DFT results

MgSnN2 in I-42d, (110) face, t_film = 8.5 Å by MS1 → ionization energy 5.2 eV
BaSr3S4 in P4/mmm, (110) face, t_film = 15.2 Å by PBEsol → ionization energy 4.3 eV
Ni2SeS3, atomically thin sheet by HISS → ionization energy 6.1 eV
KNaHg2Br6 in R-3, (11-20) surface, 7.1 Å film by PBEsol → ionization energy 6.7 eV
Ca2CdSb2 in Cmc2_1, (100) face, t_film = 9.2 Å by r2SCAN → ionization energy 4.2 eV
AgHgSI in P2_12_12_1, (010) face, t_film = 7.6 Å by r2SCAN → ionization energy 6.1 eV
Sr2MgSb2 in Cmc21, (100) surface, 9.5 Å film by SCAN+rVV10 → ionization energy 3.8 eV
Ge2S3Se, atomically thin sheet by HSE12 → ionization energy 6.6 eV